HSE06 on r2SCAN geometries predicts that an O atom (bonded to 3 In; 3.08 Å from the defect) at interstitial H (charge -1; as a hydroxyl; nearest metals Zn at 2.4 Å, Ga at 2.5 Å, In at 2.5 Å, In at 3.0 Å and Ga at 3.2 Å) in non-crystalline In–Ga–Zn oxide with [In]:[Ga]:[Zn] = 2:2:1 (remark: such values missed their lab check; a learned potential made the glass; it may ionize in a larger cell; metals trap two of the electrons, and in HSE06 such forms are almost never as stable as charge +1) has a quadrupole coupling C_Q of ¹⁷O of 4.79 MHz.
r2SCAN with semicore states predicts that an O atom (bonded to 3 In and 1 Zn at 2.03 to 2.21 Å) in amorphous oxide of In and Zn in the atomic ratio 5:1 (quenched structure 1, no defects) (remark: such values missed their lab check; a learned potential made the glass; the sign means little, as η is near 1) has a quadrupole coupling C_Q of ¹⁷O of 2.05 MHz.
r²SCAN gives an O atom (bonded to 1 In, 1 Ga and 1 Zn; to 2 In, 1 Ga and 1 Zn without the defect; 2.92 Å from the defect) at an O vacancy (charge +2; the missing O was bonded to 1 In, 1 Ga and 1 Zn; nearest metals Zn at 2.3 Å, Zn at 2.8 Å, Ga at 3.0 Å, Ga at 3.0 Å and In at 3.2 Å) in a-InGaZnO4 obtained at a quenching rate of 3 K ps⁻¹ (remark: such values missed their lab check; a learned potential made the glass) a quadrupole coupling C_Q of ¹⁷O of 5.60 MHz and a field-gradient asymmetry η of 0.36.
HSE06 on r2SCAN geometries gives an O atom (bonded to 4 In; to 3 In without the defect; 3.96 Å from the defect) at an O vacancy (charge +2; the missing O was bonded to 2 In and 1 Zn; nearest metals Zn at 2.2 Å, In at 2.3 Å, In at 2.7 Å, Zn at 3.2 Å and In at 3.3 Å) in non-crystalline In–Ga–Zn oxide with [In]:[Ga]:[Zn] = 5:1:3 (remark: such values missed their lab check; a learned potential made the glass) a quadrupole coupling C_Q of ¹⁷O of 2.02 MHz.
LAK on r2SCAN geometries gives an O atom (of a hydroxyl; neighbours Ga at 1.92 Å (which has 4 O), Ga at 2.22 Å (5 O), In at 2.47 Å (4 O); H at 0.969 Å; 0.97 Å from the defect) at interstitial H (charge -1; as a hydroxyl; nearest metals Ga at 2.4 Å, Ga at 2.5 Å, In at 2.7 Å, Ga at 2.8 Å and In at 3.0 Å) in amorphous oxide of In and Ga in the atomic ratio 3:1 (remark: such values missed their lab check; a learned potential made the glass; it may ionize in a larger cell; metals trap two of the electrons, and in HSE06 such forms are almost never as stable as charge +1; includes a lasting rearrangement of the glass) a quadrupole coupling C_Q of ¹⁷O of -6.78 MHz and a field-gradient asymmetry η of 0.33.
r²SCAN predicts that an O atom (bonded to 2 In and 1 Ga at 1.93 to 2.21 Å) in amorphous oxide of In and Ga in the atomic ratio 1:1 (quenched structure 4, no defects) (remark: such values missed their lab check; a learned potential made the glass) has a quadrupole coupling C_Q of ¹⁷O of 6.15 MHz and a field-gradient asymmetry η of 0.49.
r²SCAN gives an O atom (bonded to 2 In and 2 Zn; 2.27 Å from the defect) at interstitial H (charge +1; as a hydroxyl; nearest metals In at 2.4 Å, In at 2.5 Å, In at 2.6 Å, Ga at 3.1 Å and In at 3.1 Å) in non-crystalline In–Ga–Zn oxide with [In]:[Ga]:[Zn] = 3:1:1 (remark: such values missed their lab check; a learned potential made the glass) a quadrupole coupling C_Q of ¹⁷O of -3.21 MHz and a field-gradient asymmetry η of 0.57.
LAK on r2SCAN geometries predicts that an O atom (bonded to 3 In and 1 Zn; 3.48 Å from the defect) at interstitial H (charge +1; as a hydroxyl; nearest metals Zn at 2.2 Å, Zn at 2.4 Å, Zn at 2.5 Å, In at 2.6 Å and In at 2.7 Å) in amorphous oxide of In and Zn in the atomic ratio 1:1 (remark: such values missed their lab check; a learned potential made the glass; includes a lasting rearrangement of the glass) has a quadrupole coupling C_Q of ¹⁷O of -2.24 MHz.
LAK on r2SCAN geometries predicts that an O atom (bonded to 2 In and 2 Zn; 3.10 Å from the defect) at an O vacancy holding one H (charge +1; as H on metal; the missing O was bonded to 3 In; nearest metals In at 2.1 Å, In at 2.3 Å, In at 2.6 Å, In at 2.9 Å and In at 3.3 Å) in amorphous In-Ga-Zn oxide (In:Ga:Zn = 5:1:6) (remark: such values missed their lab check; a learned potential made the glass) has a quadrupole coupling C_Q of ¹⁷O of -1.17 MHz.
r2SCAN with semicore states gives an O atom (bonded to 2 In and 1 Ga at 1.90 to 2.09 Å) in non-crystalline In–Ga–Zn oxide with [In]:[Ga]:[Zn] = 1:1:2 (quenched structure 4, no defects) (remark: such values missed their lab check; a learned potential made the glass) a quadrupole coupling C_Q of ¹⁷O of 5.19 MHz.
HSE06 on r2SCAN geometries predicts that an O atom (bonded to 1 In and 2 Ga; 2.85 Å from the defect) at interstitial H (charge -1; as H on metal; nearest metals Zn at 1.8 Å, In at 1.9 Å, Zn at 2.8 Å, Ga at 3.0 Å and Zn at 3.2 Å) in non-crystalline In–Ga–Zn oxide with [In]:[Ga]:[Zn] = 1:2:1 (remark: such values missed their lab check; a learned potential made the glass; usually not the lowest form at this charge; includes a lasting rearrangement of the glass) has a quadrupole coupling C_Q of ¹⁷O of 5.47 MHz.
HSE06 on r2SCAN geometries gives an O atom (bonded to 2 In and 2 Zn; 3.29 Å from the defect) at interstitial H (charge -1; as a hydroxyl; nearest metals Zn at 2.4 Å, Zn at 2.4 Å, Zn at 2.5 Å, In at 2.8 Å and In at 2.9 Å) in amorphous In-Ga-Zn oxide (In:Ga:Zn = 3:1:2) (remark: such values missed their lab check; a learned potential made the glass; metals trap two of the electrons, and in HSE06 such forms are almost never as stable as charge +1) a quadrupole coupling C_Q of ¹⁷O of -0.90 MHz.
LAK on r2SCAN geometries predicts that an O atom (bonded to 2 In and 1 Ga at 1.84 to 2.15 Å) in non-crystalline In–Ga–Zn oxide with [In]:[Ga]:[Zn] = 2:1:1 (quenched structure 3, no defects) (remark: such values missed their lab check; a learned potential made the glass) has a quadrupole coupling C_Q of ¹⁷O of 5.25 MHz.
HSE06 on r2SCAN geometries predicts that an O atom (bonded to 2 In, 1 Ga and 1 Zn; 2.75 Å from the defect) at interstitial H (charge +1; as a hydroxyl; nearest metals In at 2.6 Å, In at 2.6 Å, In at 2.7 Å, Ga at 2.8 Å and In at 3.0 Å) in non-crystalline In–Ga–Zn oxide with [In]:[Ga]:[Zn] = 4:2:3 (remark: such values missed their lab check; a learned potential made the glass; the sign means little, as η is near 1) has a quadrupole coupling C_Q of ¹⁷O of -2.56 MHz.
HSE06 on r2SCAN geometries predicts that an O atom (bonded to 3 In; 3.03 Å from the defect) at interstitial H (charge +1; as a hydroxyl; nearest metals In at 2.6 Å, In at 2.6 Å, In at 2.9 Å, In at 3.0 Å and In at 3.2 Å) in a-In2O3 (remark: such values missed their lab check; a learned potential made the glass) has a quadrupole coupling C_Q of ¹⁷O of 3.95 MHz.
HSE06 on r2SCAN geometries predicts that an O atom (bonded to 1 In and 2 Ga; 3.95 Å from the defect) at interstitial H (charge +1; as a hydroxyl; nearest metals Ga at 2.5 Å, Ga at 2.5 Å, Ga at 2.7 Å, Ga at 2.7 Å and Ga at 2.8 Å) in non-crystalline In–Ga–Zn oxide with [In]:[Ga]:[Zn] = 1:4:1 (remark: such values missed their lab check; a learned potential made the glass) has a quadrupole coupling C_Q of ¹⁷O of 5.61 MHz.
HSE06 on r2SCAN geometries predicts that an O atom (bonded to 3 Ga at 1.83 to 2.03 Å) in amorphous Ga-Zn oxide (Ga:Zn = 2:1) (defect-free, quenched sample 1) (remark: such values missed their lab check; a learned potential made the glass) has a quadrupole coupling C_Q of ¹⁷O of 6.10 MHz.
LAK on r2SCAN geometries gives an O atom (bonded to 2 In and 2 Zn; 3.03 Å from the defect) at an O vacancy holding one H (charge +1; as H on metal; the missing O was bonded to 1 In and 3 Zn; nearest metals Zn at 2.0 Å, Zn at 2.0 Å, In at 2.4 Å, Zn at 2.4 Å and Zn at 3.2 Å) in amorphous oxide of In and Zn in the atomic ratio 1:3 (remark: such values missed their lab check; a learned potential made the glass; the sign means little, as η is near 1) a quadrupole coupling C_Q of ¹⁷O of 3.13 MHz.
LAK on r2SCAN geometries predicts that an O atom (bonded to 1 In, 1 Ga and 2 Zn at 1.94 to 2.22 Å) in amorphous In-Ga-Zn oxide (In:Ga:Zn = 2:1:2) (defect-free, quenched sample 1) (remark: such values missed their lab check; a learned potential made the glass) has a quadrupole coupling C_Q of ¹⁷O of -2.03 MHz.
r²SCAN predicts that an O atom (bonded to 2 Ga and 1 Zn; 3.13 Å from the defect) at an O vacancy (charge +2; the missing O was bonded to 1 Ga and 3 Zn; nearest metals Zn at 2.0 Å, Zn at 2.3 Å, Zn at 2.5 Å, Ga at 3.2 Å and Ga at 3.2 Å) in amorphous Ga-Zn oxide (Ga:Zn = 1:1) (remark: such values missed their lab check; a learned potential made the glass; includes a lasting rearrangement of the glass) has a quadrupole coupling C_Q of ¹⁷O of 5.00 MHz and a field-gradient asymmetry η of 0.81.
LAK on r2SCAN geometries predicts that an O atom (bonded to 4 In at 2.05 to 2.46 Å) in non-crystalline In–Ga–Zn oxide with [In]:[Ga]:[Zn] = 4:1:1 (quenched structure 2, no defects) (remark: such values missed their lab check; a learned potential made the glass) has a quadrupole coupling C_Q of ¹⁷O of -2.41 MHz.
LAK on r2SCAN geometries predicts that an O atom (bonded to 1 In, 1 Ga and 1 Zn; 3.21 Å from the defect) (the lower in coupling of 2 such) at an O vacancy (charge +2; the missing O was bonded to 2 Ga and 1 Zn; nearest metals Ga at 2.3 Å, Zn at 2.7 Å, Ga at 3.2 Å, Ga at 3.4 Å and Zn at 3.5 Å) in amorphous In-Ga-Zn oxide (In:Ga:Zn = 1:3:2) (remark: such values missed their lab check; a learned potential made the glass) has a quadrupole coupling C_Q of ¹⁷O of 3.84 MHz.